With TASK, we obtain for an N vacancy near the interface of Si3N4 on the polar faces of GaN (1.2 Å into the amorphous Si3N4 from interface 1, the Ga face, (0001), of GaN against Si3N4, at a site bonded to 1 Ga + 2 Si) (remark: one site in one model; one charge is only metastable; the glass itself may hold the carrier; the same calculation in HSE06 missed its lab check) a thermodynamic charge transition level ε(+3/+1) referenced to the GaN valence band maximum of 0.30 eV and a thermodynamic charge transition level ε(+2/+1) referenced to the GaN valence band maximum of -0.02 eV.

With HISS, we obtain for interstitial H near the interface of pseudomorphic Al0.25Ga0.75N on GaN(0001) (2.7 Å into the GaN from interface 1, the Ga face, (0001), of GaN against Al0.25Ga0.75N, bonded to 1 N at charge +1, bonded to 3 Ga at charge -1) (remark: one site in one model; a metastable level in HSE06; the same calculation in HSE06 missed its lab check) a thermodynamic charge transition level ε(0/-1) referenced to the GaN valence band maximum of 2.42 eV.